Computed values

Calculations on VSi2 (P6222) (0.2 at.% excess V) with RPBE + transition-state theory with r2SCAN vibrations (remark: the same calculation in r2SCAN missed its lab check on diffusion in compounds; leaves out a mechanism that could be faster; a lower path may exist) yield an Ea of V net-transport diffusivity (not tracer) at 300 °C, ⊥ c of 5.31 eV, a log10 of the mass-transport (not tracer) diffusion coefficient of V in cm²/s at 100 °C in the basal plane of -72.2, a log10 of the mass-transport (not tracer) diffusion coefficient of V in cm²/s at 300 °C in the basal plane of -47.2 and a log10 of the mass-transport (not tracer) diffusion coefficient of V in cm²/s at 400 °C in the basal plane of -40.2.